rock-salt BaTe by LDA -> hole conductivity effective mass (directional harmonic mean) 0.334 mₑ
KLaS2 [R-3m], P = 4.5 GPa by TPSS -> hole conductivity effective mass (directional harmonic mean) 0.724 mₑ
β-cristobalite SiO2 [I-42d], at 8 GPa by LDA -> hole conductivity effective mass (directional harmonic mean) 4.565 mₑ
Sr2ZnN2 [I4/mmm] by r²SCAN (remark: doubtful) -> hole conductivity effective mass (directional harmonic mean) 0.819 mₑ
frankdicksonite (BaF2), P = 7.5 GPa by PBE (remark: doubtful) -> hole conductivity effective mass (directional harmonic mean) 3.511 mₑ
wurtzite BN, +1.5% [11-20]/[0001] shear strain by WC -> hole conductivity effective mass (directional harmonic mean) 0.704 mₑ
cubic BAs [F-43m], +4.5% uniaxial strain along [111] by LDA -> hole conductivity effective mass (directional harmonic mean) 0.245 mₑ
ordered Mg0.5Zn0.5Se [R-3m] by PBE (remark: doubtful) -> hole conductivity effective mass (directional harmonic mean) 0.553 mₑ
rock-salt LiCl [Fm-3m], P = 4 GPa by PBEsol -> hole conductivity effective mass (directional harmonic mean) 1.170 mₑ
zinc-blende GaP [F-43m], at 0.5 GPa by r²SCAN -> hole conductivity effective mass (directional harmonic mean) 0.226 mₑ [experimental value: GaP (zincblende, F-43m) at ambient pressure: hole mass 0.5 m_e (300 K)]
ordered Al0.5Ga0.5N [R-3m], constrained to the ScGaN2 lattice by LAK (remark: doubtful) -> hole conductivity effective mass (directional harmonic mean) 0.784 mₑ
InGaBP3 [Imm2] by PBEsol (remark: doubtful: the gap is so narrow that the bands may be inverted) -> hole conductivity effective mass (directional harmonic mean) 0.206 mₑ
MgCN2 [R-3m], +2.4% equibiaxial strain in (0001), other strain components zero by PBE -> hole conductivity effective mass (directional harmonic mean) 1.296 mₑ, elastic strain energy 7.120 meV atom⁻¹, average in-plane normal stress (+ tensile, − compressive) 4.005 GPa
NaCl-type CaS, uniaxial strain ε = -2% along [001] by r²SCAN+rVV10 -> hole conductivity effective mass (directional harmonic mean) 0.509 mₑ, elastic strain energy 4.114 meV atom⁻¹, σ (uniaxial, tension positive) -3.120 GPa
CuAu-ordered In0.5Ga0.5P, +2% equibiaxial strain in (001), other strain components zero by AM05 -> hole conductivity effective mass (directional harmonic mean) 0.143 mₑ, elastic strain energy 8.558 meV atom⁻¹, average in-plane normal stress (+ tensile, − compressive) 2.961 GPa
InGaAlP3 [P3m1], uniaxial strain ε = +1.6% along [0001] by r²SCAN+D3(BJ) -> hole conductivity effective mass (directional harmonic mean) 0.277 mₑ, elastic strain energy 2.524 meV atom⁻¹, σ (uniaxial, tension positive) 2.393 GPa